First-principles data

- clean Cu(111) + 9.1 Cl/nm², recoil ejection of Cl from the surface, PKA: outermost Cl with 3 Cl–Cu bonds to the surface, direction: outward normal, cell: 0.66 nm², temperature: 0 K: DFT (r2SCAN) mean Cl–Cu anchoring bond length, pre-kick 2.38 Å, net Bader charge of the kicked chlorine atom prior to recoil -0.48 e, avg. Bader charge (bonded Cu neighbors, pre-kick) 0.28 e